Calculated properties

Task: estimate the r²SCAN+rVV10 result for Mg4MnS5 (I-4) (remark: without LO-TO splitting).
Answer: highest phonon wavenumber at q = 0 (without LO–TO splitting) 349 cm-1

Q: What does DFT (r2SCAN) give for Y4NiAu3 (Pmm2)?
A: The incompressibility is 88 GPa.

Q: What does G0W0@r²SCAN give for Zr₃HfO (P1̄) (start: r²SCAN)?
A: The G0W0 electron lifetime at 2 eV is 4.8 fs, the hot-electron inelastic mean free path at 2 eV calculated with G0W0 is 1.3 nm, the hot-hole lifetime at 2 eV (G0W0) is 3.1 fs, the hole IMFP at 2 eV (G0W0) is 0.6 nm and the hot-electron inelastic mean free path at 5 eV calculated with G0W0 is 0.3 nm.

Task: estimate the DFT (PBEsol) result for ZnCa₂Se₂S (Cmc2₁) (temperature: 300).
Answer: lattice thermal conductivity along the most conductive direction at 300 K from the Boltzmann transport equation with PBEsol 2.63 W m-1 K-1, average κL at 300 K without isotope scattering (PBEsol, phonon BTE) 2.21 W m-1 K-1, PBEsol-BTE ratio of four-phonon to total scattering for heat-transporting modes at T = 300 K 12.1 %, PBEsol BTE phonon MFP at 50% thermal conductivity accumulation at 300 K 22.3 nm, phonon thermal conductivity in the a direction at 300 K from the BTE with PBEsol force constants 1.73 W m-1 K-1 and BTE-calculated LTC parallel to the b axis at 300 K using the PBEsol functional 2.22 W m-1 K-1

Q: What does Boltzmann equation in the hybrid HSE06 give for BaNi₂As₂O₈ (R3̄) (temperature: 300) (remark: without scattering by spins)?
A: The HSE06-BTE ⟨κl⟩ at 300 K is 2.25 W m-1 K-1, the κL along the lowest-κ direction at 300 K (HSE06, BTE) is 1.21 W m-1 K-1 and the lattice thermal conductivity anisotropy ratio κ_max/κ_min at 300 K (BTE, HSE06) is 2.29.

Task: estimate the DFT (r2SCAN) result for Al₆Cu₆Th (Immm).
Answer: net spin moment 0.0 Bohr magnetons per atom

Task: estimate the r²SCAN+rVV10 result for a ZnHg₂Se₃(010) slab (Imm2).
Answer: specific surface energy 0.3 J m-2

Task: estimate the r²SCAN+rVV10 result for ordered Ta₀.₅Nb₀.₅WS₄ (Pmm2).
Answer: thermal-conductivity-weighted median phonon mean free path at 300 K from r2SCAN BTE calculations 168.3 nm and relative weight of four-phonon processes in the scattering of heat-conducting phonons at 300 K (r2SCAN Boltzmann transport) 4.3 %